Simulation summary

densified form of amorphous SiO2, one triplet O2 molecule, at one cell's bottleneck, in a ring of 7 Si and 7 O atoms, centred 1.87 Å from the nearest atom of the undisturbed glass, closest contact O to O 2.36 Å, at the transition state by r²SCAN+rVV10 (remark: the glass is a bond-switching model; the search can miss sites where the gas takes an electron or reacts) => Bader charge of the molecule -0.06 e, share of the free molecule's spin that stays on it 0.97, bond length in the molecule 1.223 Å, largest displacement of an atom of the glass 0.49 Å, strain energy of the glass 0.94 eV
carbon-bridged OSG (SiCOH) with bridging CH2:O = 1:3 (model Si32C16O48H32), one H2O molecule, at one cell's bottleneck, in a ring of 9 Si, 3 C and 6 O atoms, centred 0.74 Å from the nearest atom of the undisturbed glass, closest contact H to H 1.85 Å, at the transition state by r²SCAN+rVV10 (remark: the glass is a bond-switching model) => Bader charge of the molecule -0.02 e, longest bond length in the molecule 0.971 Å, largest displacement of an atom of the glass 1.87 Å, strain energy of the glass 0.47 eV
B- and P-doped silica glass with B:P:Si = 3:2:14 (simulated as Si28B6P4O75), one CH4 molecule, at one cell's lowest site, centred 2.91 Å from the nearest atom of the undisturbed glass, closest contact H to O 2.40 Å, at rest by r²SCAN+rVV10 (remark: the glass is a bond-switching model) => Bader charge of the molecule 0.00 e, longest bond length in the molecule 1.093 Å, largest displacement of an atom of the glass 0.16 Å, strain energy of the glass 0.02 eV